Computed values

When Ge randomly substituted for Al in Al3Sc [#221] (5.8 per 100 lattice sites, or 8% of the Al sites) is calculated with GGA-PBEsol, the D_calc is 3.35 g/cm3 and the volume change relative to the perfect crystal with the same number of lattice sites (uncertainty at least 0.5 percentage points) is -0.3 %.
We ran r2SCAN+rVV10 on tetragonal (P42/nmc) Hf0.5Zr0.5O2 with Ba on 6.25% of the cation sites and compensating vacancies on 3.12% of the O sites (clamped to the polar phase's (001) plane at 0% biaxial strain, in its own lowest orientation, one quasi-random Hf15Zr15Ba2O62 cell) (remark: the tetragonal cell is distorted, and is tetragonal only on average) and found that its density (ρ) is 8.071 g/cm3 and its effective polar phonon frequency ω_eff is 269 cm^-1.